r2SCAN+rVV10 run on AlMe2Cl adsorbed on Si(100)-(2×1), with one Br on each dimer atom, coverage 0.85 per nm², intact (remark: at best metastable, as a reacted form is lower in r2SCAN+rVV10) finished: shortest bond from adsorbate Al to surface Br = 3.01 Å, largest change in Al-Cl bond length on adsorption = 0.022 Å